Calculated properties

Ge3SSeTe4 (P3m1), on the lattice of Hf3SSeTe4 by r2SCAN+rVV10 -> calculated band gap 0.0 eV
tetragonal BeZnSnSiP4 (I-4, tetragonal) by HISS -> calculated band gap 1.9 eV
YIn2S3 (P-3m1) by WC -> calculated band gap 0.0 eV
monoclinic KRbLaYTe4 (P2/m, monoclinic) by r2SCAN meta-GGA -> calculated band gap 1.8 eV